ordered GeS0.25Te0.75 (#12) | LDA (remark: doubtful: it includes the strain energy of another functional's geometry) | heat of formation: -0.09 eV per atom
In3MgSr2 (#8) | MACE-MPA-0 (machine-learned potential) | heat of formation: -0.41 eV per atom
AlCu2Ir (#216) | BEEF-vdW | heat of formation: -0.31 eV per atom
CdMg3ZnSTe4 (Cm) | MACE-MPA-0 (machine-learned potential) | heat of formation: -0.79 eV per atom
VRuNi (P-6m2) | optB86b-vdW | heat of formation: -0.08 eV per atom
ScGa2AlN4 (Pmm2) | optB88-vdW (remark: doubtful: it includes the strain energy of another functional's geometry) | heat of formation: -1.13 eV per atom
CdZnOS (P4/nmm) | LDA (remark: doubtful: it includes the strain energy of another functional's geometry) | heat of formation: -0.91 eV per atom
ordered Hf1.5Zr0.5Rh (#123) | vdW-DF2 | heat of formation: -0.60 eV per atom